First-principles data

Task: estimate the PBEsol result for ScNa₃Cl₆ (#148).
Answer: ΔHf -1.99 eV per atom

Task: estimate the HSE03 result for Zr₂CS MAX phase (ε_biax = +3% in the (101̄0) plane).
Answer: DOS near EF (about ±0.2 eV) 0.199 states/eV per atom